{"formula": "Gd7LuGa8O24", "sg": "Cm, no. 8", "xc": "HSE06", "calculated SOC-corrected band gap [eV]": 5.69}
{"formula": "Cd8Ga7SbP8S8", "sg": "P1, no. 1", "xc": "r2SCANh", "calculated SOC-corrected band gap [eV]": 1.38, "theoretical density [g/cc]": 4.54, "energy relative to competing phases [meV atom⁻¹]": 93}